We ran PBE0-D3(BJ)/SMD//B3LYP-D4 with 12 explicit outer waters on the aqueous half-reaction [Ru(C2H3N3)(H2O)5]³⁺ + e⁻ ⇌ [Ru(C2H3N3)(H2O)5]²⁺ (ligand, in any protonation state: 1,2,4-triazole) (remark: the method's mean absolute error on like measurements is 0.19 V) and found that its standard reduction potential vs SHE is 0.26 V.
When the aqueous half-reaction [Cu(C6H5O7)(H2O)3]⁻ + e⁻ ⇌ [Cu(C6H5O7)(H2O)]²⁻ + 2 H2O (ligand, in any protonation state: citrate) is calculated with PBE0-D3(BJ)/SMD//B3LYP-D4 with 12 explicit outer waters (remark: the method's mean absolute error on like measurements is 0.19 V), the standard reduction potential vs SHE is -0.24 V.
When the aqueous half-reaction [Ru(NH3)(H2O)5]⁴⁺ + e⁻ ⇌ [Ru(NH3)(H2O)5]³⁺ is calculated with r2SCAN-D4/SMD//B3LYP-D4 with no outer waters and a literature proton hydration energy (remark: the same calculation in ωB97M-V/SMD missed its lab check; the method's mean absolute error on like measurements is 0.26 V), the standard reduction potential vs SHE is 2.39 V.
We ran r2SCAN-D4/SMD//B3LYP-D4 with no outer waters and a literature proton hydration energy on the aqueous half-reaction [AuCl(H2O)3]²⁺ + 2 e⁻ ⇌ [AuCl(H2O)] + 2 H2O (remark: the same calculation in ωB97M-V/SMD missed its lab check; the method's mean absolute error on like measurements is 0.26 V) and found that its standard reduction potential vs SHE is 1.80 V.
We ran ωB97M-V/SMD//B3LYP-D4 with 12 explicit outer waters on the aqueous half-reaction [MoO2Cl(OH)(H2O)2] + e⁻ ⇌ [MoOCl(OH)3(H2O)]⁻ (remark: the method's mean absolute error on like measurements is 0.19 V) and found that its standard reduction potential vs SHE is 0.12 V.
We ran ωB97M-V/C-PCM//B3LYP-D4 with no outer waters and a literature proton hydration energy on the aqueous half-reaction [MoO(OH)2(H2O)3]⁺ + e⁻ ⇌ [Mo(OH)4(H2O)2] (remark: the same calculation in ωB97M-V/SMD missed its lab check) and found that its standard reduction potential vs SHE is -0.05 V.
We ran PBE0-D3(BJ)/SMD//B3LYP-D4 with 12 explicit outer waters on the aqueous half-reaction [MoOF3(OH)(H2O)] + e⁻ ⇌ [MoOF3(OH)(H2O)]⁻ (remark: the method's mean absolute error on like measurements is 0.19 V; a species often fell apart among outer waters) and found that its standard reduction potential vs SHE is 0.73 V.
When the aqueous half-reaction [Ru(NH3)3(H2O)3]³⁺ + e⁻ ⇌ [Ru(NH3)3(H2O)3]²⁺ is calculated with LC-ωPBE-D3(BJ)/SMD//B3LYP-D4 with no outer waters and a literature proton hydration energy (remark: the same calculation in ωB97M-V/SMD missed its lab check; the method's mean absolute error on like measurements is 0.44 V), the standard reduction potential vs SHE is 0.42 V.
When the aqueous half-reaction [RuOF3(OH)(H2O)] + 2 e⁻ ⇌ [RuF3(OH)3]²⁻ is calculated with PBE0-D3(BJ)/SMD//B3LYP-D4 with no outer waters and a literature proton hydration energy (remark: the same calculation in ωB97M-V/SMD missed its lab check; the method's mean absolute error on like measurements is 0.38 V), the standard reduction potential vs SHE is 1.28 V.
When the aqueous half-reaction [Cu(CN)(H2O)4]⁺ + e⁻ ⇌ [Cu(CN)(H2O)3] + H2O (ligand, in any protonation state: cyanide) is calculated with r2SCAN-D4/SMD//B3LYP-D4 with no outer waters and a literature proton hydration energy (remark: the same calculation in ωB97M-V/SMD missed its lab check; the method's mean absolute error on like measurements is 0.26 V), the standard reduction potential vs SHE is 0.69 V.
We ran ωB97M-V/C-PCM//B3LYP-D4 with no outer waters on the aqueous half-reaction [Ru(OH)5(H2O)]⁻ + H⁺ + e⁻ ⇌ [Ru(OH)4(H2O)2]⁻ (remark: the same calculation in ωB97M-V/SMD missed its lab check) and found that its standard reduction potential vs SHE is 0.38 V.
We ran LC-ωPBE-D3(BJ)/SMD//B3LYP-D4 with no outer waters on the aqueous half-reaction [Ru(OH)4(H2O)2] + H⁺ + e⁻ ⇌ [Ru(OH)3(H2O)3] (remark: the same calculation in ωB97M-V/SMD missed its lab check; the method's mean absolute error on like measurements is 0.44 V) and found that its standard reduction potential vs SHE is 0.67 V.